Task: estimate the r²SCAN result for W in Pm3̄n (A15 structure, in tension along [100], other stresses relaxed) (remark: past the first instability in r2SCAN).
Answer: true tensile stress (at 30% tensile strain) 48.9 GPa, true tensile stress (at 32.5% tensile strain) 49.0 GPa, true tensile stress (at 35% tensile strain) 48.7 GPa, true tensile stress (at 37.5% tensile strain) 48.3 GPa and true tensile stress (at 40% tensile strain) 47.5 GPa

Q: What does RPBE give for an ordered alloy with Ga on 1 of 16 Ge sites in Ge in Fd-3m (neutral Ge15Ga cell of symmetry R3m, in tension along [111], other stresses relaxed)?
A: The true tensile stress (at 15% tensile strain) is 10.7 GPa, the true tensile stress (at 17.5% tensile strain) is 11.2 GPa and the true tensile stress (at 20% tensile strain) is 10.9 GPa.